First-principles data

1. the aqueous equilibrium [Ca(H2O)9]²⁺ + NH3 ⇌ [Ca(NH3)(H2O)7]²⁺ + 2 H2O: ωB97M-V/SMD//B3LYP-D4 with no outer waters (remark: this method missed its lab check; the method's mean absolute error on like measurements is 8.1 log units) log10 of the complex formation constant at 25 °C 4.1, standard Gibbs free energy change for the reaction at 25 °C -23.3 kJ/mol
2. the aqueous equilibrium [GaCl4]⁻ + Cl⁻ ⇌ [GaCl5]²⁻: PBE0-D3(BJ)/SMD//B3LYP-D4 with no outer waters (remark: the same calculation in ωB97M-V/SMD missed its lab check; the method's mean absolute error on like measurements is 8.8 log units) log10 of the complex formation constant at 25 °C -7.7
3. aqueous complex formation ([Co(H₂O)₆]^2+ + C₃H₅O₃^- = [Co(C₃H₅O₃)(H₂O)₅]^+ + H₂O), ligand, in any protonation state: L-lactate: ωB97M-V/SMD//B3LYP-D4 with 12 explicit outer waters (remark: this method missed its lab check; the method's mean absolute error on like measurements is 1.8 log units) log10 of the complex formation constant at 25 °C 4.2, standard Gibbs free energy change for the reaction at 25 °C -24.1 kJ/mol
4. aqueous-phase ligand substitution step [Co(H₂O)₆]²⁺ + N₂H₄ ⇄ [Co(N₂H₄)(H₂O)₅]²⁺ + H₂O, ligand, in any protonation state: hydrazine: ωB97M-V/SMD//B3LYP-D4 with no outer waters (remark: this method missed its lab check; the method's mean absolute error on like measurements is 8.1 log units) log10 of the complex formation constant at 25 °C 4.5, standard Gibbs free energy change for the reaction at 25 °C -25.5 kJ/mol
5. aqueous complexation reaction Au(H₂O)₂⁺ + C₃H₃N₂⁻ = Au(C₃H₄N₂)(OH)⁰ + H₂O, ligand, in any protonation state: pyrazole: ωB97M-V/C-PCM//B3LYP-D4 with no outer waters (remark: the same calculation in ωB97M-V/SMD missed its lab check) log10 of the complex formation constant at 25 °C 29.3
6. aqueous complex formation ([Ga(NO₃)(H₂O)₅]^2+ + NO₃^- = [Ga(NO₃)₂(H₂O)₄]^+ + H₂O), ligand, in any protonation state: nitrate: ωB97M-V/C-PCM//B3LYP-D4 with no outer waters (remark: the same calculation in ωB97M-V/SMD missed its lab check) log10 of the complex formation constant at 25 °C 6.3
7. the aqueous equilibrium [Ga(C3H2O4)(H2O)4]⁺ + C3H2O4²⁻ ⇌ [Ga(C3H2O4)2(H2O)2]⁻ + 2 H2O, ligand, in any protonation state: malonate: r2SCAN-D4/SMD//B3LYP-D4 with no outer waters (remark: the same calculation in ωB97M-V/SMD missed its lab check; the method's mean absolute error on like measurements is 8.8 log units) log10 of the complex formation constant at 25 °C 20.4
8. reaction [Cu(H₂O)₆]²⁺ + C₃H₅O₃⁻ ⇌ [Cu(C₃H₅O₃)(H₂O)₄]⁺ + 2 H₂O in aqueous solution, ligand, in any protonation state: L-lactate: r2SCAN-D4/SMD//B3LYP-D4 with 12 explicit outer waters (remark: the same calculation in ωB97M-V/SMD missed its lab check; the method's mean absolute error on like measurements is 1.9 log units) log10 of the complex formation constant at 25 °C 4.9
9. displacement of one H₂O from [Ni(H₂O)₆]²⁺(aq) by S₂O₃²⁻(aq) to form [Ni(S₂O₃)(H₂O)₅](aq), ligand, in any protonation state: thiosulfate: r2SCAN-D4/SMD//B3LYP-D4 with no outer waters (remark: the same calculation in ωB97M-V/SMD missed its lab check; the method's mean absolute error on like measurements is 8.8 log units) log10 of the complex formation constant at 25 °C 14.0
10. C₄H₄NO₂⁻ binding to [Ga(H₂O)₆]³⁺ in water (giving [Ga(C₄H₅NO₂)(OH)(H₂O)₄]²⁺ + H₂O), ligand, in any protonation state: succinimidate: ωB97M-V/SMD//B3LYP-D4 with 12 explicit outer waters plus a DLPNO-CCSD(T) correction found without them (remark: the same calculation in ωB97M-V/SMD missed its lab check; the method's mean absolute error on like measurements is 2.3 log units; a structure keeps a stray imaginary mode) log10 of the complex formation constant at 25 °C 5.6
11. conversion of [Ca(H₂O)₈]²⁺ to dissolved [Ca(SO₄)(H₂O)₅] in water with uptake of one SO₄²⁻ and loss of 3 H₂O, ligand, in any protonation state: sulfate: ωB97M-V/SMD//B3LYP-D4 with 12 explicit outer waters (remark: this method missed its lab check; the method's mean absolute error on like measurements is 1.8 log units) log10 of the complex formation constant at 25 °C 2.1, standard Gibbs free energy change for the reaction at 25 °C -11.8 kJ/mol
12. C₂H₂N₃⁻ binding to [In(H₂O)₆]³⁺ in water (giving [In(C₂H₃N₃)(OH)(H₂O)₄]²⁺ + H₂O), ligand, in any protonation state: 1,2,4-triazole: r2SCAN-D4/SMD//B3LYP-D4 with 12 explicit outer waters (remark: the same calculation in ωB97M-V/SMD missed its lab check; the method's mean absolute error on like measurements is 1.9 log units) log10 of the complex formation constant at 25 °C 6.9
13. aqueous-phase ligand substitution step [Co(H₂O)₆]²⁺ + C₅H₅N ⇄ [Co(C₅H₅N)(H₂O)₅]²⁺ + H₂O, ligand, in any protonation state: pyridine: PBE0-D3(BJ)/SMD//B3LYP-D4 with 12 explicit outer waters (remark: the same calculation in ωB97M-V/SMD missed its lab check; the method's mean absolute error on like measurements is 2.2 log units) log10 of the complex formation constant at 25 °C 5.6
14. aqueous-phase ligand exchange equilibrium [Ir(NH₃)(H₂O)₅]³⁺ + NH₃ ⇄ [Ir(NH₃)₂(H₂O)₄]³⁺ + H₂O: ωB97M-V/SMD//B3LYP-D4 with no outer waters (remark: this method missed its lab check; the method's mean absolute error on like measurements is 8.1 log units) log10 of the complex formation constant at 25 °C 14.7, standard Gibbs free energy change for the reaction at 25 °C -83.7 kJ/mol
15. aqueous-phase ligand exchange equilibrium [Fe(H₂O)₆]³⁺ + C₅H₅N ⇄ [Fe(C₅H₅N)(H₂O)₅]³⁺ + H₂O, ligand, in any protonation state: pyridine: ωB97M-V/SMD//B3LYP-D4 with 12 explicit outer waters (remark: this method missed its lab check; the method's mean absolute error on like measurements is 1.8 log units) log10 of the complex formation constant at 25 °C 1.2, standard Gibbs free energy change for the reaction at 25 °C -6.9 kJ/mol
16. the aqueous equilibrium [Cu(H2O)6]²⁺ + SO3²⁻ ⇌ [Cu(SO3)(H2O)3] + 3 H2O, ligand, in any protonation state: sulfite: PBE0-D3(BJ)/SMD//B3LYP-D4 with 12 explicit outer waters (remark: the same calculation in ωB97M-V/SMD missed its lab check; the method's mean absolute error on like measurements is 2.2 log units) log10 of the complex formation constant at 25 °C 9.7